First-principles data

Task: estimate the r2SCAN with half a core hole result for an O atom (neighbours Zn at 1.92 Å (which has 4 O), In at 2.15 Å (5 O), In at 2.25 Å (6 O), In at 2.33 Å (6 O)) in In-Ga-Zn oxide (amorphous, 5:1:6 metal atomic ratio) (defect-free, quenched sample 4, 1 eV broadening, energy scale calibrated to ZnO's measured peak) (remark: such values missed their lab check; a learned potential made the glass).
Answer: oxygen K-edge photoabsorption onset (defined by σ reaching 0.25 Mb) 531.52 eV, center of mass of the O K-edge XAS spectrum between 528 and 548 eV 538.35 eV, position of the 1st of 3 absorption peaks at the O K edge 533.5 eV, photon energy of O K-edge absorption peak 2 of 3 539.1 eV and E_peak (O K-edge absorption, peak 3 of 3) 544.5 eV